Computed values

vdW-DF-cx gives SrPoO3 (Imma) a volume of 15.9 Å³ per atom. r²SCAN gives MgMoN<sub>4</sub>W (#10) a volume of 9.6 Å³ per atom. r²SCAN predicts that As<sub>2</sub>CoFe<sub>2</sub>P<sub>4</sub> (#2) has a volume of 13.5 Å³ per atom. r²SCAN predicts that CoV (#221) has a volume of 12.1 Å³ per atom. r²SCAN gives La<sub>2</sub>Ni<sub>2</sub>Te (#166) a volume of 25.1 Å³ per atom. GGA-PBEsol predicts that NiZnAl4 (R-3m) has a volume of 16.0 Å³ per atom. r2SCANh gives NF<sub>3</sub>·HF (#8) a volume of 13.1 Å³ per atom. r2SCAN+rVV10 gives Sb2O3F3 (Amm2) a volume of 17.6 Å³ per atom.